Simulation summary

According to DFT (r2SCAN), Ba₂Pt₁₂Ga₇ in P6̄ has a Fermi-level density of states of 0.40 per eV per atom.
At the DFT (r2SCAN) level, La12MgGe5 in Immm shows a Fermi-level density of states of 0.86 per eV per atom.
According to DFT (r2SCAN), Y2PdCu3 in Fmmm has a Fermi-level density of states of 0.65 per eV per atom.
According to r²SCAN+rVV10, Sc3HfBi4 in Cmmm has a Fermi-level density of states of 0.33 per eV per atom.
According to DFT (r2SCAN), La3Pt4Cu2 in C2/m has a Fermi-level density of states of 0.43 per eV per atom.
According to DFT (r2SCAN), Mg2Hf2Zr in I4/mmm has a Fermi-level density of states of 0.66 per eV per atom.
At the DFT (r2SCAN) level, Ca₂FeIr₄Si₃ in P4̄m2 shows a Fermi-level density of states of 0.32 per eV per atom.
At the DFT (r2SCAN) level, MgCuGa in P6̄2m shows a Fermi-level density of states of 0.27 per eV per atom.
According to DFT (r2SCAN), Ba2Au5In3 in Ibam has a Fermi-level density of states of 0.41 per eV per atom.
According to DFT (r2SCAN), La₂BiO₅ in P2₁/c has a Fermi-level density of states of 0.057 per eV per atom.
At the DFT (r2SCAN) level, Mg₂CrTiN₄ in P2/m shows a Fermi-level density of states of 0.16 per eV per atom.
At the DFT (r2SCAN) level, MnPdZn₂ in I4/mmm shows a Fermi-level density of states of 0.32 per eV per atom.
At the DFT (r2SCAN) level, Y₂Zn₃Ga₂ in C2/m shows a Fermi-level density of states of 0.38 per eV per atom.
At the DFT (r2SCAN) level, SrMo2Ge2C in P4/mmm shows a Fermi-level density of states of 0.43 per eV per atom.
At the DFT (r2SCAN) level, FeNi15Zn4 in P4/mmm shows a Fermi-level density of states of 0.62 per eV per atom.
At the DFT (r2SCAN) level, Ti₄NiBi₂ in I4/mcm shows a Fermi-level density of states of 0.41 per eV per atom.